Computed values

## monoclinic HfO2 (space group P21/c), C on O's site next to La on Hf's site, charge +2, spin 1/2, on the O site with 3 Hf at a mean 2.08 Å, about C1 symmetry, nucleus: O with 1 C at 1.42 Å and 3 Hf at 2.21 to 2.34 Å, 1.42 Å from the atom with the most spin
HSE06 results
Fermi contact hyperfine coupling a_iso of ¹⁷O: -11.7 MHz
anisotropic part b of the ¹⁷O hyperfine interaction (A∥ = a_iso + 2b): -13.9 MHz
¹⁷O quadrupole coupling constant: -7.72 MHz
quadrupole asymmetry parameter: 0.50
site spin magnetisation (Voronoi-cell integration): 0.084 electrons
PAW-sphere s spin population of the atom: 0.001 electrons

## α-Al₂O₃ (space group R3̄c), iridium substituting for aluminum (Ir_Al), charge +3, spin 3/2, about C3 symmetry, nucleus: O with 4 Al at 1.78 to 1.99 Å, 3.79 Å from the atom with the most spin, mean of 3 alike
r²SCAN on HSE06 geometries results
remark: in a test radical the isotropic part was over 25% off the all-electron value
Fermi contact hyperfine coupling a_iso of ¹⁷O: -1.20 MHz
anisotropic part b of the ¹⁷O hyperfine interaction (A∥ = a_iso + 2b): -0.79 MHz